Computed values

formula, space group, case, theory, QTAIM atomic charge q(H) [e], d_min(H-O) [Å], height h_H above the highest host surface atom [Å], H magnetic moment [μ_B]
alumina, R-3c, "(01-12) cleavage through a layer of interstitial H, corundum-type structure, 2.05 H per nm² or 1 per 2 primitive cells of the plane, neutral cell, cut between atomic planes 1.35 Å apart, with O outermost on both sides, with H on the relaxed surface after cleaving", r²SCAN, 0.59, 0.983, 0.63, 0.01